Computed values

Task: estimate the GGA-PBEsol result for Rb2Au2SeS3 [Amm2].
Answer: mean clamped-ion dielectric constant 6.654 and isotropically averaged refractive index n(λ → ∞) 2.579

Task: estimate the r²SCAN result for Rb2SeI4 [I4/mmm].
Answer: electron effective mass 0.54 mₑ

Q: What does r²SCAN give for Mg3Sc3Zn2Al [P-62m]?
A: The formation energy from the elements is -0.2 eV/atom.

Task: estimate the r²SCAN result for ScRhGe [P-62m].
Answer: formation energy from the elements -1.1 eV/atom